Computed values

Q: What does Boltzmann equation in PET-MAD, on a structure that the potential relaxed and DFT didn't give for trigonal AgScSe₂ in P-3m1, no. 164 (temperature: 300)?
A: The MLIP-BTE fraction of phonon thermal conductivity arising from intermode tunneling at 300 K is 15.22 %, the fraction of the scattering of heat-carrying phonons arising from four-phonon (4ph) processes at 300 K in a Boltzmann transport calculation with a machine learning interatomic potential (MLIP) is 25.0 %, the cutoff MFP giving half of the total lattice thermal conductivity at 300 K by the BTE with a machine-learned force field is 1.9 nm, the a-axis lattice thermal conductivity at 300 K (BTE, machine-learned potential) is 1.32 W m-1 K-1, the lattice thermal conductivity along the b axis at 300 K from the Boltzmann transport equation with a machine-learning potential is 1.32 W m-1 K-1 and the lattice contribution to the c-axis thermal conductivity at 300 K from Boltzmann transport theory with a machine learning potential (MLP) is 0.67 W m-1 K-1.

Task: estimate the Boltzmann equation in PET-MAD, on a structure that the potential relaxed and DFT didn't result for cubic MoSI in F-43m, no. 216 (temperature: 300).
Answer: MLIP-BTE fraction of phonon thermal conductivity arising from intermode tunneling at 300 K 2.62 %, fraction of the scattering of heat-carrying phonons arising from four-phonon (4ph) processes at 300 K in a Boltzmann transport calculation with a machine learning interatomic potential (MLIP) 5.0 %, cutoff MFP giving half of the total lattice thermal conductivity at 300 K by the BTE with a machine-learned force field 46.0 nm, a-axis lattice thermal conductivity at 300 K (BTE, machine-learned potential) 3.55 W m-1 K-1, lattice thermal conductivity along the b axis at 300 K from the Boltzmann transport equation with a machine-learning potential 3.55 W m-1 K-1 and lattice contribution to the c-axis thermal conductivity at 300 K from Boltzmann transport theory with a machine learning potential (MLP) 3.55 W m-1 K-1